Calculated properties

## OH-functionalized amorphous Ta2O5 (4.7 groups/nm²), reaction O-TaCl4* + H2O → O-TaCl3(OH)* + HCl (co-reactant's ligand exchange; following O-H* + TaCl5 → O-TaCl4* + HCl; the grafted Ta is bonded to one O of the surface; one surface proton has also moved), computational cell spanning 1.27 nm^2
r2SCAN+rVV10 results
remark: one patch of a glass that a learned potential made; the reference surface relaxed to a lower form
newly formed Ta–O bond distance in the final state: 1.90 Å